Computed values

Task: estimate the rev-vdW-DF2 result for AlH(N(CH₃)₂)2 adsorbed on the mixed Al/Ni termination of NiAl(110).
Answer: minimum adsorbate–surface Al–Ni distance 2.38 angstrom, shortest bond from adsorbate Al to surface Al 2.67 angstrom, minimum adsorbate–surface N–Al distance 2.23 angstrom, minimum adsorbate–surface H–Ni distance 1.56 angstrom, d_Al–N of the adsorbed species 1.90 angstrom and longest carbon-nitrogen bond length in the adsorbate 1.48 angstrom